First-principles data

When a vanadium substitutional on aluminum in alpha-Al2O3 (space group R-3c) (charge -1, spin 3/2, about C3 symmetry, nucleus: Al with 6 O at 1.86 to 1.99 Å, 3.51 Å from the atom with the most spin, mean of 3 alike) is calculated with HSE06 (remark: the isotropic part lacks core polarization), the ²⁷Al Fermi contact coupling A_iso is 4.12 MHz and the axial part b of the aluminum-27 hyperfine interaction (A∥ = A_iso + 2b) is 0.61 MHz.

We ran HSE06 on a complex of a nitrogen interstitial and a scandium substitutional on aluminum (N(i)–Sc(Al)) in wurtzite AlN (charge +1, spin 1, about Cs symmetry, nucleus: Al with 4 N at 1.86 to 1.94 Å, 4.41 Å from the atom with the most spin) (remark: the isotropic part lacks core polarization) and found that its ²⁷Al Fermi contact coupling A_iso is 2.87 MHz and its axial part b of the aluminum-27 hyperfine interaction (A∥ = A_iso + 2b) is 0.49 MHz.